r2SCAN gives Si: the Si(001) surface with 1 B and 3 Ge added, and 1 Si removed, structure e29851 an energy referenced to the starting point of -1.12 eV.